HSE06-D3(BJ)//r2SCAN+rVV10 predicts that MoO2Cl2 adsorbed on a full inhibitor layer of CF3COOH (bound by CF3COOH + OH* → C2O2F3* + H2O; 3.4 per nm²), less one molecule per cell, on amorphous SiO2 film surface with an areal OH density of 4.1/nm² (simulation cell cross-section 1.45 nm²) (remark: not checked against measurements; one patch of a glass that a learned potential made; the slab has a lower form) has a molecular adsorption energy (negative if bound) of -0.77 eV.